Computed values

We ran r²SCAN+rVV10 on a neutral Ca atom on Ga's site in H-covered (000-1) surface of GaN (H coverage of 3/4 monolayer, surface supercell of 1.05 nm²) (remark: the polar slab has an unscreened field) and found that its Bader charge of Ca in the second atomic layer is 1.50 e and its Bader charge of the Ca atom in the sixth atomic layer is 1.45 e.